sapphire (aluminum oxide), complex of a H interstitial and substitutional Y on the Al site, charge state 0, total spin 1/2, approximate point group C1
functional: DD-PBE0 on HSE06 geometries
remark: this charge is never the stable one
spin population summed over all Al atoms: 0.01 electrons
spin population summed over all H atoms: 0.67 electrons
spin population summed over all O atoms: 0.32 electrons
spin population summed over all Y atoms: 0.00 electrons